First-principles data

Cd₂CsN₄RbY₂ in P222 was studied in MACE-MPA-0 (machine-learned potential), where its E_form equals -0.22 eV atom⁻¹. C₈Hf₇Zr in P4/mmm was studied in PET-OMat-S (machine-learned potential), where its E_form equals -0.99 eV atom⁻¹. Within GGA-PBEsol, CN₂Ti₂Zr in I4mm is found to have an E_form of -1.58 eV atom⁻¹. B₂C₂Ca in I4/mcm was studied in r²SCAN (remark: doubtful: it includes the strain energy of another functional's geometry), where its E_form equals -0.47 eV atom⁻¹. GeRu₂Si in P2₁ was studied in vdW-DF-cx (remark: doubtful: it includes the strain energy of another functional's geometry), where its E_form equals -0.40 eV atom⁻¹. A two-dimensional crystal of BiSbSe₂Te in R3m (1L nanosheet) was studied in r2SCAN+D3(BJ), where its E_form equals -0.21 eV atom⁻¹. AgPS₃ in C2/m was studied in r²SCAN, where its E_form equals -0.26 eV atom⁻¹. Within optB88-vdW, Hf₆N₈TiZr in Cm (remark: doubtful: it includes the strain energy of another functional's geometry) is found to have an E_form of -1.97 eV atom⁻¹. Within r²SCAN, BaBiClO₂ in Cmcm (remark: doubtful: it includes the strain energy of another functional's geometry) is found to have an E_form of -2.26 eV atom⁻¹. Within r2SCAN+D3(BJ), AlGa₂P₂Sb in I-4m2 (remark: doubtful: it includes the strain energy of another functional's geometry) is found to have an E_form of -0.42 eV atom⁻¹. Within GGA-PBEsol, LaO₈Si₂Ta in I-4m2 is found to have an E_form of -2.91 eV atom⁻¹. Ni3Zn2Pt in C2/m was studied in GGA-PBE, where its E_form equals -0.23 eV atom⁻¹. Within r²SCAN, cubic thallium(I) iodide is found to have an E_form of -0.85 eV atom⁻¹. Experiment gives TlI (Cmcm) a formation enthalpy of -31.1 kcal/mol (298 K). Within optB88-vdW, MoSi₆W₂ in I4/mmm (remark: doubtful: it includes the strain energy of another functional's geometry) is found to have an E_form of -0.17 eV atom⁻¹. A sheet of MgSn5O6 in Pm (1 layer) was studied in revTPSS (remark: doubtful: it includes the strain energy of another functional's geometry), where its E_form equals -1.49 eV atom⁻¹. F₄MgZn in I4₁md was studied in LDA, where its E_form equals -3.06 eV atom⁻¹.